DFT results

Formula & Symmetry & Case & Method & Remark & Result \\
\hline
indium zinc oxide (amorphous, 1 In per 2 Zn) & - & Zn atom (with a share of the trapped electrons; neighbours O at 1.95, 2.03 and 2.06 Å; nearest metal In at 2.62 Å; 2.6 Å from the defect) at interstitial H (charge -1; as a hydroxyl; nearest metals Zn at 2.5 Å, Zn at 2.5 Å, Zn at 2.6 Å, Zn at 2.6 Å and In at 2.7 Å) & HSE06 ΔSCF on r²SCAN geometries & not checked against measurements; a learned potential made the glass; it may ionize in a larger cell; metals trap two of the electrons, and in HSE06 such forms are almost never as stable as charge +1; without the cell's charged background, about 0.2 eV higher per unit of positive charge & ΔE$_{B}$(Zn 2p) with respect to the pristine-film Zn average -0.02 eV \\
4H-SiC & P6$_{3}$mc & fluorine substitutional on carbon adjacent to a silicon monovacancy, 4H polytype, charge +2, spin 3/2, on the hexagonal site of Si and the quasi-cubic site of C, about Cs symmetry, nucleus: F with 2 Si at 1.89 to 1.90 Å, part of the defect, 3.29 Å from the atom with the most spin & HSE06 & a state with opposed spins is lower; not HSE06's ground state; in a test radical the isotropic part was over 25% off the all-electron value & ¹⁹F hyperfine A-tensor eigenvalue with the smallest absolute value 0.37 MHz; middle-magnitude ¹⁹F HFC tensor principal component 1.02 MHz; ¹⁹F hyperfine A-tensor eigenvalue with the largest absolute value 13.2 MHz; core-polarization contribution to the isotropic ¹⁹F hyperfine constant -3.51 MHz \\
amorphous In-Ga-Zn oxide (In:Ga:Zn = 1:1:2) & - & O atom (bonded to 1 In, 1 Ga and 1 Zn; 3.56 Å from the defect) at interstitial H (charge -1; as a hydroxyl; nearest metals In at 2.5 Å, In at 2.6 Å, Zn at 2.6 Å, Zn at 2.8 Å and In at 2.9 Å) & r2SCAN & such values missed their lab check; a learned potential made the glass; metals trap two of the electrons, and in HSE06 such forms are almost never as stable as charge +1 & ¹⁷O quadrupolar coupling constant C_Q 4.75 MHz; quadrupolar asymmetry parameter η$_{Q}$ 0.60 \\
the aqueous equilibrium [Ag(H2O)5]⁺ + C2O4²⁻ ⇌ [Ag(C2O4)(H2O)2]⁻ + 3 H2O & - & ligand, in any protonation state: oxalate & DLPNO-CCSD(T)/CBS//B3LYP-D4 plus ωB97M-V/SMD solvation with no outer waters & the same calculation in ωB97M-V/SMD missed its lab check; the method's mean absolute error on like measurements is 9.5 log units; a structure keeps a stray imaginary mode & log10 of the stability constant at 25 °C 9.3 \\
InGaZnO$_{4}$ (amorphous) & - & In atom (with a share of the trapped electrons; neighbours O at 2.08, 2.21, 2.29 and 2.58 Å; nearest metal Ga at 2.59 Å; 3.55 Å from the defect) at interstitial H (charge -1; as a hydroxyl; nearest metals Zn at 2.4 Å, Zn at 2.5 Å, Ga at 2.5 Å, Ga at 2.5 Å and In at 2.8 Å) & r2SCAN & such values missed their lab check, which had only other elements; a learned potential made the glass; metals trap two of the electrons, and in HSE06 such forms are almost never as stable as charge +1 & quadrupole coupling constant C_Q of ¹¹⁵In -476 MHz; quadrupolar asymmetry parameter η$_{Q}$ 0.60 \\
W(CO)$_{6}$/α-Al$_{2}$O$_{3}$(0001) adsorption system, bare surface & - & intact molecule, surface coverage 0.73 nm^-2 & HSE06-D3//r²SCAN+rVV10 & not checked against measurements & E$_{slab}$+ads − E$_{slab}$ − E$_{ads}$,free -1.38 eV \\
diamond-cubic Ge & Fd$\bar{3}$m & carbon-vacancy complex, total magnetic moment 0 μB for q = 0 and 1 μB for q = -1 & HISS & the spin is unsure; may be a broken-symmetry spin state; such values missed their lab check & E$_{em}$^vert (e⁻ capture, initial q = 0) 0.58 eV; vertical defect-to-conduction-band transition energy, initial charge -1 0.88 eV; E$_{em}$^vert (h⁺ capture, initial q = -1) 0.18 eV; vertical hole photoionization energy of the defect in charge state 0 0.49 eV \\
alpha-Sb$_{2}$Te$_{3}$ & - & zinc interstitial, chemical potentials referenced to the elemental phases & HSE06 & an unsure finite-size correction; a lower state may be missing; not checked against measurements & formation energy (E$_{F}$ = E$_{g}$/2) 0.37 eV; ground-state defect charge for E$_{F}$ − E$_{V}$ = E$_{g}$/2 2 e; E$_{form}$ at the VBM (q = +2) -0.06 eV \\
indium zinc oxide (amorphous, 1 In per 3 Zn) & - & O atom (bonded to 1 In and 3 Zn; 2.67 Å from the defect) at interstitial H (charge -1; as H on metal; nearest metals Zn at 1.6 Å, Zn at 1.9 Å, In at 2.9 Å, Zn at 3.0 Å and Zn at 3.0 Å) & LAK on r²SCAN geometries & such values missed their lab check; a learned potential made the glass; usually not the lowest form at this charge & ¹⁷O quadrupolar coupling constant C_Q -2.47 MHz \\
c-[CCCHCHCCHCHCH]* → CCHCHCHCCHCHC* on Rh(111) & - & - & r²SCAN+rVV10//rev-vdW-DF2 & the same calculation in rev-vdW-DF2 missed its lab check; the slab's lower magnetic state isn't used & E$_{TS}$ − E$_{IS}$, with the adsorbed reactant as initial state 0.96 eV \\
amorphous In-Ga-Zn-O (In:Ga:Zn = 2:1:2) & - & O atom (bonded to 1 In, 1 Ga and 2 Zn at 1.83 to 2.26 Å), defect-free, melt-quenched sample 2 & HSE06 on r²SCAN geometries & such values missed their lab check; a learned potential made the glass & ¹⁷O quadrupolar coupling constant C_Q -1.45 MHz \\
Hf-substituted perovskite CaTiO$_{3}$ (7 Hf on Ti sites per 8 formula units) & - & single-domain crystal at 0 K modeled by one zero-stress SQS, strain held fixed, space group P$\bar{1}$, pseudocubic lattice constants a ≤ b ≤ c & r²SCAN+rVV10 with PBEsol's Born charges and ε∞ & this method missed its lab check; r2SCAN+rVV10 overestimates undoped CaTiO3's permittivity & lowest principal value of the static dielectric constant κ 33.4; intermediate principal static relative permittivity 34.0; maximum principal static relative permittivity 47.4 \\